Calculated properties

r2SCAN+rVV10 run on SiH3(NMe2) adsorbed on α-quartz SiO2(0001) with 9.7 F per nm², not dissociated, surface concentration 0.70E14 cm-2 finished: shortest nonbonded distance from H of the adsorbed species to Si of the substrate surface = 3.10 Å, largest Si-H bond length change upon adsorption = 0.015 Å